First-principles data

Within DFT-PBEsol, ordered Hf0.5Zr0.5O2 (Pc) is found to have a mixing enthalpy with respect to Pca21 HfO2 and Pca21 ZrO2 of 0.372 meV/atom.
Within DFT-PBE, a magnesium dopant on a copper site (Mg_{Cu}) in ScCu2InO4 (P-3m1) (x_Mg = 12.5%) is found to have a cell parameter a of 3.296 Å, a c of 11.67 Å, an average distance from the dopant site to its 2 nearest neighbors of 1.893 Å and a relative change in mean atomic volume of 1.447 %.
A neutral titanium-site vacancy (V_{Ti}) in TiNbCo4 (F-43m) (relative to the pure elements, supercell of 24 atoms) was studied in SevenNet-l3i5 (machine-learned potential), where its E_f equals 2.7 eV.
Within mBJ, a carbon dopant on a nitrogen site (C_{N}) in GeSi2N4 (I-42d) (1-in-16 replacement) is found to have a total magnetization of the cell of 1 μB and a maximum site-projected spin moment of 0.423 μB.
A selenium dopant on an arsenic site (Se_{As}) in a sheet of In2AsBi (x_Se = 25%) was studied in r2SCAN+rVV10 (remark: doubtful), where its electron work function equals 4.3 eV.
A sheet of MoS2 was studied in rVV10, where its calculated max. energy gap near EF equals 1.609 eV and its calculated highest occupied to lowest unoccupied eigenvalue gap equals 1.609 eV.
Nb4VC2N3 (P-6m2) was studied in DFT-PBE, where its cell parameter a equals 2.964 Å and its c equals 14.12 Å.
Within DFT (r2SCAN), neutral antisite palladium on the manganese sublattice (Pd_{Mn}) in MnFePd6 (Fm-3m) (relative to the pure elements, supercell of 32 atoms) (remark: doubtful: it includes the strain energy of another functional's geometry) is found to have an E_f of 1.6 eV.
Within DFT (LDA), the (11-20) surface of KScO2 (R-3m) (6.4 Å film) is found to have an electron affinity χ of 1.4 eV.
Zn substituting for Co in ThCr2Si2-type BaCo2As2 (I4/mmm) (25% Zn) was studied in DFT (r2SCAN), where its electronic DOS in a window of about ±0.4 eV centered on the Fermi energy equals 0.600 states/eV per atom, its spin polarisation near the Fermi level equals -14.62 %, its total magnetization of the cell equals 4.428 μB and its maximum site-projected spin moment equals 1.524 μB.
Within SevenNet-0 (machine-learned potential), a neutral chromium-site vacancy (V_{Cr}) in Mo3CrN4 (P-6m2) (relative to the pure elements, supercell of 32 atoms) is found to have an E_f of 0.7 eV.
Within DFT-PBE, a (001) film of MgCuAl2 (roughly 7 Å in thickness, outermost Al sites occupied by Tl) is found to have an electron work function of 4.1 eV.